Formula & Space group & System & Method & Remark & Result \\
\hline
tetragonal SrTiO3 & I4/mcm & Al on Ti's site next to F on O's site, charge +1, spin 1/2, on the O site with 4 Sr and 2 Ti at a mean 2.49 Å, about C1 symmetry, nucleus: F with 1 Al at 2.00 Å, 1 Ti at 2.20 Å and 2 Sr at 2.64 to 2.72 Å, part of the defect, 2.64 Å from the atom with the most spin & PBEsol on HSE06 geometries & some of the distortion may be the host's own & net spin on the atom (in its Voronoi cell) -0.002 electrons \\
ordered Hf$_{0.5}$Zr$_{0.5}$O$_2$ & Pc, monoclinic & La–vacancy complex (LaZr–VO), polar orthorhombic phase, Hf and Zr in alternate (001) planes, charge 0, spin 1/2, on the O site with 1 Hf and 2 Zr at a mean 2.11 Å, about C1 symmetry, nucleus: Hf with 7 O at 2.03 to 2.26 Å, 3.51 Å from the atom with the most spin & hybrid DFT (HSE06) & - & net spin on the atom (in its Voronoi cell) 0.006 electrons; net s spin on the atom (in its PAW sphere) 0.001 electrons; net d spin on the atom (in its PAW sphere) 0.004 electrons \\
3C-silicon carbide & F$\bar{4}$3m, cubic & B–B complex (BC–BSi), 3C polytype, charge +1, spin 1/2, about Cs symmetry, nucleus: Si with 3 C at 1.87 to 1.90 Å and 1 B at 1.93 Å, 1.93 Å from the atom with the most spin & DD-PBE0 on HSE06 geometries & probably depends on the cell's size & net spin on the atom (in its Voronoi cell) 0.002 electrons \\
corundum (alumina) & - & Mn on the Al site (MnAl), charge +1, spin 3/2, about C3 symmetry, nucleus: Al with 6 O at 1.85 to 1.97 Å, 3.49 Å from the atom with the most spin, mean of 3 alike & r²SCAN on HSE06 geometries & - & net spin on the atom (in its Voronoi cell) 0.001 electrons \\
monoclinic HfO2 & P21/c & Nb on Hf's site next to interstitial N, charge +1, spin 1/2, about C1 symmetry, nucleus: Nb with 7 O at 1.98 to 2.29 Å and 1 N at 2.09 Å, part of the defect, 2.09 Å from the atom with the most spin & PBEsol on HSE06 geometries & this charge is never the stable one & net spin on the atom (in its Voronoi cell) -0.015 electrons \\
beta-silicon nitride & - & Se on the N site (SeN), charge -2, spin 1/2, on the N site with 3 Si at a mean 1.74 Å, about C1 symmetry, nucleus: Si with 3 N at 1.79 to 1.86 Å, 1 Se at 2.36 Å and 1 Si at 2.45 Å, 2.99 Å from the atom with the most spin & r²SCAN on HSE06 geometries & this charge is never the stable one & net spin on the atom (in its Voronoi cell) 0.101 electrons \\
alpha-quartz silica & - & Hf–Cu complex (Hf$_{\mathrm{Si}}$–Cu$_{\mathrm{i}}$), charge 0, spin 1/2, about C1 symmetry, nucleus: Hf with 4 O at 1.93 to 1.98 Å and 1 Cu at 2.61 Å, part of the defect, 2.61 Å from the atom with the most spin & PBEsol on HSE06 geometries & this charge is never the stable one & net spin on the atom (in its Voronoi cell) 0.158 electrons \\
wurtzite AlN & P63mc & Zr on Al's site next to Zr on Al's site, charge -1, spin 1/2, about Cs symmetry, nucleus: Zr with 5 N at 2.10 to 2.79 Å, part of the defect, 2.79 Å from the atom with the most spin & hybrid DFT (HSE06) & - & net spin on the atom (in its Voronoi cell) 0.181 electrons; net s spin on the atom (in its PAW sphere) 0.010 electrons; net p spin on the atom (in its PAW sphere) 0.010 electrons; net d spin on the atom (in its PAW sphere) 0.060 electrons; net f spin on the atom (in its PAW sphere) 0.001 electrons \\
zinc blende indium phosphide & F$\bar{4}$3m, cubic & O–Si complex (OP–SiIn), charge +1, spin 1/2, about Cs symmetry, nucleus: In with 1 O at 2.27 Å and 3 P at 2.55 to 2.65 Å, 4.02 Å from the atom with the most spin & r²SCAN on HSE06 geometries & this charge is never the stable one & net spin on the atom (in its Voronoi cell) 0.042 electrons \\
cubic gallium phosphide & - & Sn on the P site (SnP), charge +1, spin 1, about C3v symmetry, nucleus: Ga with 3 P at 2.32 to 2.34 Å and 1 Sn at 2.64 Å, 2.64 Å from the atom with the most spin, mean of 3 alike & PBEsol on HSE06 geometries & the ground state is unsure & net spin on the atom (in its Voronoi cell) 0.116 electrons \\
zircon-type hafnium silicate & - & Al–Ti complex (AlSi–TiHf), charge +1, spin 1, about C1 symmetry, nucleus: Ti with 8 O at 1.94 to 2.35 Å, part of the defect, 4.49 Å from the atom with the most spin & hybrid DFT (HSE06) & - & net spin on the atom (in its Voronoi cell) -0.035 electrons; net s spin on the atom (in its PAW sphere) -0.002 electrons; net p spin on the atom (in its PAW sphere) -0.003 electrons; net d spin on the atom (in its PAW sphere) -0.034 electrons \\
cubic diamond (carbon) & - & substitutional Zn dopant (ZnC), charge -1, spin 1/2, about C3v symmetry, nucleus: C with 3 C at 1.49 to 1.51 Å and 1 Zn at 1.78 Å, 2.93 Å from the atom with the most spin, mean of 3 alike & r²SCAN on HSE06 geometries & - & net spin on the atom (in its Voronoi cell) 0.047 electrons \\
cubic gallium arsenide & - & B–O complex (BGa–OAs), charge 0, spin 1/2, about C3v symmetry, nucleus: Ga with 4 As at 2.45 to 2.46 Å, 6.51 Å from the atom with the most spin, mean of 3 alike & PBEsol on HSE06 geometries & this charge is never the stable one & net spin on the atom (in its Voronoi cell) 0.003 electrons \\
rutile tin dioxide & P4$_2$/mnm, tetragonal & N–N complex (NO–NO), charge +2, spin 1, about C1 symmetry, nucleus: Sn with 5 O at 2.01 to 2.06 Å and 1 N at 2.34 Å, 2.34 Å from the atom with the most spin & r²SCAN on HSE06 geometries & - & net spin on the atom (in its Voronoi cell) 0.034 electrons \\
monoclinic zirconia & - & Sc–Ta complex (ScZr–TaZr), charge -1, spin 1/2, about C1 symmetry, nucleus: Zr with 7 O at 2.06 to 2.26 Å, 3.47 Å from the atom with the most spin & hybrid DFT (HSE06) & - & net spin on the atom (in its Voronoi cell) 0.013 electrons; net s spin on the atom (in its PAW sphere) 0.002 electrons; net d spin on the atom (in its PAW sphere) 0.009 electrons \\
cubic yttrium oxide & - & Ge–vacancy complex (GeY–VO), charge 0, spin 1/2, on the Y site with 6 O at a mean 2.28 Å, about C1 symmetry, nucleus: O with 4 Y at 2.21 to 2.35 Å, 3.86 Å from the atom with the most spin & r²SCAN on HSE06 geometries & this charge is never the stable one & net spin on the atom (in its Voronoi cell) 0.038 electrons \\
A-lanthanum oxide & - & Hf–H complex (Hf$_{\mathrm{La}}$–H$_{\mathrm{i}}$), charge -1, spin 1/2, about Cs symmetry, nucleus: La with 7 O at 2.36 to 2.84 Å, 3.86 Å from the atom with the most spin & PBEsol on HSE06 geometries & a lower, rearranged state exists; the cell is far too small for this state & net spin on the atom (in its Voronoi cell) 0.065 electrons \\
cubic indium oxide & - & Mg–Sn complex (MgIn–SnIn), charge +1, spin 1/2, on the In site with 6 O at a mean 2.18 Å and the In site with 6 O at a mean 2.19 Å, about C1 symmetry, nucleus: Sn with 6 O at 2.06 to 2.10 Å, part of the defect, 5.13 Å from the atom with the most spin & r²SCAN on HSE06 geometries & - & net spin on the atom (in its Voronoi cell) 0.000 electrons \\
diamond-cubic Ge & Fd-3m & Ga on Ge's site next to N on Ge's site, at the measured lattice, charge -1, spin 1/2, about C3v symmetry, nucleus: Ge with 4 Ge at 2.44 to 2.50 Å, 2.5 Å from the atom with the most spin, mean of 6 alike & hybrid DFT (HSE06) & the cell is far too small for this state; sensitive to the k-mesh & net spin on the atom (in its Voronoi cell) 0.021 electrons; net s spin on the atom (in its PAW sphere) 0.004 electrons; net p spin on the atom (in its PAW sphere) 0.004 electrons; net d spin on the atom (in its PAW sphere) 0.001 electrons \\
zinc blende Si$_{0.5}$Ge$_{0.5}$ & - & P–Sb complex (PGe–SbSi), an ordered alloy, charge +1, spin 1/2, about C3v symmetry, nucleus: Si with 4 Ge at 2.40 Å, 5.83 Å from the atom with the most spin, mean of 3 alike & PBEsol on HSE06 geometries & - & net spin on the atom (in its Voronoi cell) 0.014 electrons \\
alpha-gallium nitride & - & B–Cd complex (BGa–CdGa), charge 0, spin 1/2, about C1 symmetry, nucleus: Cd with 4 N at 2.14 to 2.35 Å, part of the defect, 2.35 Å from the atom with the most spin & PBEsol on HSE06 geometries & - & net spin on the atom (in its Voronoi cell) 0.038 electrons \\
tetragonal germanium dioxide & - & Al–N complex (AlGe–NO), charge +1, spin 1/2, about C1 symmetry, nucleus: Ge with 5 O at 1.84 to 1.92 Å and 1 N at 1.94 Å, 1.94 Å from the atom with the most spin & PBEsol on HSE06 geometries & this charge is never the stable one & net spin on the atom (in its Voronoi cell) -0.003 electrons \\
MgO & Fm-3m & Co on Mg's site, charge 0, spin 3/2, about D2h symmetry, nucleus: Co with 6 O at 2.12 to 2.13 Å, part of the defect and with the most spin & r²SCAN on HSE06 geometries & - & net spin on the atom (in its Voronoi cell) 2.657 electrons \\
sinoite (disilicon dinitride oxide) & - & Al–F complex (AlSi–FO), charge -1, spin 1/2, about C1 symmetry, nucleus: Si with 1 O at 1.63 Å and 3 N at 1.71 to 1.73 Å, 3.1 Å from the atom with the most spin & DD-PBE0 on HSE06 geometries & this charge is never the stable one & net spin on the atom (in its Voronoi cell) 0.014 electrons \\